Task: estimate the r²SCAN result for As2Pd6Se11 (P1).
Answer: density 5.60 g/cc and E_coh per atom 3.35 eV atom⁻¹

Q: What does r2SCAN+rVV10 give for Cl9Pb3Tl (Pm-3m)?
A: The computed band gap is 0.78 eV.

Q: What does PBEsol+DMFT at 600 K, paramagnetic give for Be2MnO3 (Cc) (double counting: following, kelvin: 600)?
A: The gap in the paramagnetic DMFT spectral function is 4.7 eV, the largest PM-state long-lived site magnetic moment along one axis calculated with DMFT is 4.8 μ_B and the maximum root-mean-square z component of the instantaneous local moment in DMFT is 4.81 μ_B.

Q: What does HSE give for AgBSe4Tl2 (Cm)?
A: The computed band gap is 1.39 eV.